Sr₂RuO₂S₂ (space group I4/mmm), +0.75% isotropic strain within the (110) plane | DFT-PBEsol | strain normal to the (110) plane -0.257 %
InGa4As5 (space group I-4m2), -3% biaxial strain in the (110) plane | DFT-PBEsol | strain normal to the (110) plane 2.801 %
europium palladium germanide EuPd₂Ge₂ (space group P4/nmm), +0.75% isotropic strain within the (110) plane | DFT-PBE | strain normal to the (110) plane -0.953 %
Ca₃Hg₂ intermetallic (space group P4/mbm), -0.75% isotropic strain within the (110) plane | DFT-PBE | strain normal to the (110) plane 0.712 %
stannite-type silver zinc tin sulfide, +0.75% isotropic strain within the (110) plane | DFT-PBEsol | strain normal to the (110) plane -0.747 %
Pt₂NiCu₉ intermetallic (space group P4/mmm), -1% isotropic strain within the (110) plane | DFT (LDA) | strain normal to the (110) plane 1.094 %
CrTaO4 (space group I41md), +1.6% biaxial strain in the (110) plane | DFT-PBEsol | strain normal to the (110) plane -2.005 %
ruthenium cobalt palladium silicide RuCoPdSi₆ (space group I4mm), +2.4% isotropic strain within the (110) plane | DFT-PBE | strain normal to the (110) plane -3.066 %
Ni₂GaAl intermetallic (space group P4/mmm), -2% isotropic strain within the (110) plane | DFT-PBE | strain normal to the (110) plane 3.158 %
Ba2InTaO6 (space group P4/mmm), -0.5% biaxial strain in the (110) plane | DFT-PBEsol | strain normal to the (110) plane 0.344 %
barium niobium titanium oxide Ba₂NbTiO₆ (space group P4/mmm), +2% isotropic strain within the (110) plane | DFT-PBEsol | strain normal to the (110) plane -1.304 %
niobium arsenide (space group I4₁md), -2% isotropic strain within the (110) plane | DFT-PBEsol | strain normal to the (110) plane 0.829 %
CuTlSe2 (space group I-42d), -2.25% biaxial strain in the (110) plane | DFT-PBEsol | strain normal to the (110) plane 2.164 %
Ba2TiSnO6 (space group P4/mmm), -2% biaxial strain in the (110) plane | DFT-r2SCAN | strain normal to the (110) plane 1.456 %
Ga5AsSb4 (space group I-4m2), +2% biaxial strain in the (110) plane | DFT-PBE | strain normal to the (110) plane -1.708 %
chalcopyrite zinc germanium arsenide, -0.5% isotropic strain within the (110) plane | DFT-PBEsol | strain normal to the (110) plane 0.320 %
TiTaRuCo intermetallic (space group P4mm), +1% isotropic strain within the (110) plane | DFT-PBE | strain normal to the (110) plane -0.930 %
barium iron niobate (space group P4/mmm), +0.8% isotropic strain within the (110) plane | DFT-PBEsol | strain normal to the (110) plane -0.454 %
FePt₂Ni intermetallic (space group P4/mmm), +1% isotropic strain within the (110) plane | DFT-PBEsol | strain normal to the (110) plane -0.686 %
Pt₆AgIn intermetallic (space group P4/mmm), -1% isotropic strain within the (110) plane | DFT-r2SCAN | strain normal to the (110) plane 1.346 %
MnFePtNi₉ intermetallic (space group P4mm), -0.8% isotropic strain within the (110) plane | DFT-PBEsol | strain normal to the (110) plane 0.566 %
platinum indium phosphide Pt₅InP (space group P4/mmm), -1% isotropic strain within the (110) plane | DFT-PBE | strain normal to the (110) plane 0.787 %
barium hafnium zirconium oxide Ba₂HfZrO₆ (space group P4/mmm), -2.4% isotropic strain within the (110) plane | DFT-PBEsol | strain normal to the (110) plane 1.675 %
Ruddlesden-Popper strontium orthotitanate, -2% isotropic strain within the (110) plane | DFT-PBE | strain normal to the (110) plane 1.363 %